Task: estimate the PET-OMat-S (machine-learned potential) result for ZnCd3Te4 (space group P-43m, No. 215).
Answer: Hill-averaged shear modulus G_H 15.04 GPa, E_Hill 39.65 GPa, ΔE_mix vs. F-43m CdTe and F-43m ZnTe 5.978 meV per atom, Poisson's ratio ν_H in the Hill approximation 0.318, polycrystalline P-wave velocity 3.206 km/s and transverse sound velocity v_t of the polycrystalline aggregate 1.656 km/s

Task: estimate the MACE-MPA-0 (machine-learned potential) result for TaNbP2 (space group P-6m2, No. 187).
Answer: Hill-averaged shear modulus G_H 109.7 GPa, E_Hill 275.2 GPa, C11 282.4 GPa, C12 115.8 GPa, C13 127.0 GPa and C33 397.6 GPa

Q: What does PET-OMat-S (machine-learned potential) give for Ti2PdZn (space group P4mm, No. 99)?
A: The Hill-averaged shear modulus G_H is 52.77 GPa, the E_Hill is 138.8 GPa, the C11 is 162.7 GPa, the C12 is 108.8 GPa, the C13 is 107.0 GPa and the C33 is 154.9 GPa.

Task: estimate the MACE-MPA-0 (machine-learned potential) result for CoIr3Ga12 (space group Amm2, No. 38).
Answer: Hill-averaged shear modulus G_H 50.47 GPa, E_Hill 131.7 GPa, highest phonon frequency at q = 0 for the cell used in the calculation 285.4 cm⁻¹, ΔE_mix vs. P42/mnm IrGa3 and P42/mnm CoGa3 -0.673 meV per atom, Poisson's ratio ν_H in the Hill approximation 0.305 and polycrystalline P-wave velocity 4.526 km/s

Q: What does SevenNet-l3i5 (machine-learned potential) give for YNiRh4 (space group Cmmm, No. 65)?
A: The Hill-averaged shear modulus G_H is 62.15 GPa, the E_Hill is 167.3 GPa, the highest phonon frequency at q = 0 for the cell used in the calculation is 265.2 cm⁻¹, the Poisson's ratio ν_H in the Hill approximation is 0.346, the polycrystalline P-wave velocity is 5.327 km/s and the transverse sound velocity v_t of the polycrystalline aggregate is 2.584 km/s.

Experiment gives BN (cubic, F-43m) a shear modulus of 405 GPa (polycrystal, 298 K, binderless sintered, grain size 2-12 um). Experiment gives BN (hexagonal, P63/mmc) a Young's modulus of 84 GPa (ceramic).
Task: estimate the rev-vdW-DF2 result for BN (boron nitride) (space group P-6m2, No. 187).
Answer: Hill-averaged shear modulus G_H 96.24 GPa, E_Hill 235.0 GPa, C11 889.1 GPa, C12 201.7 GPa, C13 -0.59 GPa and C33 36.76 GPa

Task: estimate the PET-OMAD-S (machine-learned potential) result for Pd4TeSe7 (space group R3, No. 146).
Answer: Hill-averaged shear modulus G_H 20.52 GPa, E_Hill 57.15 GPa, highest phonon frequency at q = 0 for the cell used in the calculation 195.5 cm⁻¹, ΔE_mix vs. Pa-3 PdTe2 and Pa-3 PdSe2 7.518 meV per atom, Poisson's ratio ν_H in the Hill approximation 0.393 and polycrystalline P-wave velocity 3.890 km/s

Q: What does PET-OMat-S (machine-learned potential) give for ZrVZn (space group Imma)?
A: The Hill-averaged shear modulus G_H is 57.44 GPa, the E_Hill is 147.8 GPa, the highest phonon frequency at q = 0 for the cell used in the calculation is 305.1 cm⁻¹, the Poisson's ratio ν_H in the Hill approximation is 0.286, the polycrystalline P-wave velocity is 5.308 km/s and the transverse sound velocity v_t of the polycrystalline aggregate is 2.905 km/s.

Q: What does DFT (PBEsol) give for rock-salt YN (space group Fm-3m)?
A: The Hill-averaged shear modulus G_H is 129.5 GPa, the E_Hill is 310.0 GPa, the C11 is 350.7 GPa, the C12 is 80.23 GPa, the C44 is 125.9 GPa and the Poisson's ratio ν_H in the Hill approximation is 0.197.

Task: estimate the SevenNet-l3i5 (machine-learned potential) result for Ru3Rh (space group Pmmn).
Answer: Hill-averaged shear modulus G_H 74.48 GPa and E_Hill 205.6 GPa

Q: What does SevenNet-l3i5 (machine-learned potential) give for HfZrTi2Si8 (space group Cm, No. 8)?
A: The Hill-averaged shear modulus G_H is 75.19 GPa, the E_Hill is 192.8 GPa, the highest phonon frequency at q = 0 for the cell used in the calculation is 409.6 cm⁻¹ and the ΔE_mix vs. Amm2 ZrTiSi4 and Amm2 HfTiSi4 is 0.447 meV per atom.

Task: estimate the DFT (PBE) result for In2AlN3 (space group Cm, No. 8).
Answer: Hill-averaged shear modulus G_H 68.96 GPa, E_Hill 178.1 GPa, Poisson's ratio ν_H in the Hill approximation 0.291, H_V (empirical estimate) 10.41 GPa, polycrystalline P-wave velocity 6.305 km/s and transverse sound velocity v_t of the polycrystalline aggregate 3.422 km/s

Q: What does Stillinger-Weber (force field) give for Cd8S4Te3Se (space group P3m1)?
A: The Hill-averaged shear modulus G_H is 28.57 GPa, the E_Hill is 72.29 GPa, the C11 is 88.42 GPa, the C12 is 32.96 GPa, the C13 is 30.17 GPa and the C33 is 98.50 GPa.

Q: What does SevenNet-l3i5 (machine-learned potential) give for Ni9Al2Ge (space group P-3m1)?
A: The Hill-averaged shear modulus G_H is 76.03 GPa, the E_Hill is 202.1 GPa, the C11 is 321.0 GPa, the C12 is 147.8 GPa, the C13 is 124.8 GPa and the C33 is 334.1 GPa.

Task: estimate the MACE-MPA-0 (machine-learned potential) result for CaZnCu4O6 (space group Pmm2, No. 25).
Answer: Hill-averaged shear modulus G_H 29.75 GPa, E_Hill 78.84 GPa, highest phonon frequency at q = 0 for the cell used in the calculation 548.6 cm⁻¹, ΔE_mix vs. Pmmn CaCu2O3 and Pmmn ZnCu2O3 4.060 meV per atom, Poisson's ratio ν_H in the Hill approximation 0.325 and polycrystalline P-wave velocity 4.604 km/s

Q: What does DFT (PBE) give for Be2AlGa3O8 (space group Pm, No. 6)?
A: The Hill-averaged shear modulus G_H is 53.49 GPa, the E_Hill is 143.0 GPa, the highest phonon frequency at q = 0 for the cell used in the calculation is 834.5 cm⁻¹, the ΔE_mix vs. P21/m BeGa2O4 and P21/m BeAl2O4 is 5.734 meV per atom, the Poisson's ratio ν_H in the Hill approximation is 0.337 and the polycrystalline P-wave velocity is 7.384 km/s.

Q: What does PET-MAD-S 1.6 (machine-learned potential) give for ZrTi4N5 (space group Immm, No. 71)?
A: The Hill-averaged shear modulus G_H is 147.8 GPa, the E_Hill is 369.0 GPa, the Poisson's ratio ν_H in the Hill approximation is 0.248, the polycrystalline P-wave velocity is 8.733 km/s, the transverse sound velocity v_t of the polycrystalline aggregate is 5.052 km/s and the Debye temperature from elastic constants is 771.9 K.

Task: estimate the PET-OMAD-S (machine-learned potential) result for W2MoCrN4 (space group P-3m1).
Answer: Hill-averaged shear modulus G_H 209.9 GPa, E_Hill 526.3 GPa, C11 590.9 GPa, C12 218.9 GPa, C13 221.3 GPa and C33 710.2 GPa

Q: What does MEAM (force field) give for PdNi3 (space group Pmmm, No. 47)?
A: The Hill-averaged shear modulus G_H is 75.44 GPa, the E_Hill is 199.5 GPa, the Poisson's ratio ν_H in the Hill approximation is 0.322, the polycrystalline P-wave velocity is 5.437 km/s, the transverse sound velocity v_t of the polycrystalline aggregate is 2.784 km/s and the Debye temperature from elastic constants is 405.0 K.

Task: estimate the SevenNet-0 (machine-learned potential) result for ScVGe4 (space group F222, No. 22).
Answer: Hill-averaged shear modulus G_H 33.59 GPa and E_Hill 91.07 GPa

Q: What does DFT (PBEsol) give for Mg2CdZnTeSO2 (space group Pm)?
A: The Hill-averaged shear modulus G_H is 11.61 GPa, the E_Hill is 31.79 GPa, the highest phonon frequency at q = 0 for the cell used in the calculation is 597.5 cm⁻¹, the Poisson's ratio ν_H in the Hill approximation is 0.370, the polycrystalline P-wave velocity is 3.461 km/s and the transverse sound velocity v_t of the polycrystalline aggregate is 1.574 km/s.

Q: What does PBE+D3(BJ) give for TlGaSSe (space group P3m1, No. 156)?
A: The Hill-averaged shear modulus G_H is 16.36 GPa, the E_Hill is 41.41 GPa, the C11 is 69.45 GPa, the C12 is 22.34 GPa, the C13 is 15.03 GPa and the C33 is 36.74 GPa.

Task: estimate the DFT (PBE) result for ZrIn3N4 (space group Pm-3m, No. 221).
Answer: Hill-averaged shear modulus G_H 64.66 GPa, E_Hill 171.4 GPa, highest phonon frequency at q = 0 for the cell used in the calculation 443.1 cm⁻¹, ΔE_mix vs. Fm-3m InN and Fm-3m ZrN 138.8 meV per atom, Poisson's ratio ν_H in the Hill approximation 0.325 and polycrystalline P-wave velocity 5.675 km/s

Q: What does SevenNet-l3i5 (machine-learned potential) give for SnSiO4 (space group Cmmm, No. 65)?
A: The Hill-averaged shear modulus G_H is 121.9 GPa and the E_Hill is 307.9 GPa.